Calculated properties

PBE predicts that a neutral Ir vacancy in IrPt7 (Cmmm) (32-atom cell) has an electronic density of states near the Fermi level (within about 0.4 eV) of 1.436 states/eV per atom.